Task: estimate the r2SCAN meta-GGA result for La6BO6N3 (space group Cmcm, #63).
Answer: energy offset between the first and second valence bands 0.00 eV

Task: estimate the r²SCAN+rVV10 result for beta-NaOH·4H2O.
Answer: energy offset between the first and second valence bands 0.00 eV

Q: What does r2SCAN meta-GGA give for Li2GeF6 (space group P42/mnm, #136)?
A: The energy offset between the first and second valence bands is 0.06 eV.

Task: estimate the r2SCAN meta-GGA result for CaCu2S2 (space group P-3m1, #164).
Answer: energy offset between the first and second valence bands 0.00 eV